When HfTiN2Se (C2/m) is calculated with r2SCAN-L (remark: doubtful: it includes the strain energy of another functional's geometry), the mixing energy relative to Ti2N2Se and Hf2N2Se in the P-3m1 structure is 17.82 meV per atom.